{"compound": "Rb2O2 (rubidium peroxide)", "space_group": "Immm, orthorhombic", "method": "HSE06", "calculated Eg^dir [eV]": 3.48, "calculated band gap with SOC [eV]": 3.40}
{"compound": "In1 N1 S1 Zn1", "space_group": "R3m, rhombohedral", "method": "HSE06", "calculated Eg^dir [eV]": 0.85}
{"compound": "Ba2 C1 N2 O3 Si1", "space_group": "P-62m, hexagonal", "method": "PBE0", "calculated Eg^dir [eV]": 5.26, "calculated band gap with SOC [eV]": 5.25, "crystallographic density Dx [g/cm3]": 3.88, "energy above the lowest-energy combination of other phases [meV per atom]": 4}
{"compound": "α-Ga4GeO8", "space_group": "C2/m, monoclinic", "method": "HSE06", "calculated Eg^dir [eV]": 4.27}
{"compound": "Al1 Li1 O5 Ta2", "space_group": "P-6c2, hexagonal", "method": "HSE06", "calculated Eg^dir [eV]": 1.59}
{"compound": "OsTe2 (osmium ditelluride)", "space_group": "Pnnm, orthorhombic", "method": "r²SCAN+rVV10", "calculated Eg^dir [eV]": 1.20, "calculated band gap with SOC [eV]": 0.72}
{"compound": "Sc6MoO12", "space_group": "R-3", "method": "HSE06", "calculated Eg^dir [eV]": 3.93}
{"compound": "chalcopyrite CdSiSb2", "method": "HSE06", "calculated Eg^dir [eV]": 0.88, "crystallographic density Dx [g/cm3]": 5.27, "energy above the lowest-energy combination of other phases [meV per atom]": 67}